GeSiO4 in Cmmm, No. 65, shear strain of +3% between the [001] and [010] directions
functional: GW (G0W0@PBE)
calculated minimum direct energy gap: 5.034 eV

AlNO4 in P3221, No. 154
functional: PBE0@PBE
calculated minimum direct energy gap: 8.707 eV